Within PBEsol on HSE06 geometries, magnesium incorporated on the boron sublattice (MgB) in h-boron nitride (P63/mmc) (at the measured lattice, charge +1, spin 1, about C3v symmetry, nucleus: Mg with 4 N at 1.99 to 2.11 Å, part of the defect, 1.99 Å from the atom with the most spin) (remark: the isotropic part lacks core polarization) is found to have an isotropic ²⁵Mg hyperfine coupling a of 5.20 MHz and an axial ²⁵Mg hyperfine coupling b (A∥ = a + 2b) of 0.09 MHz.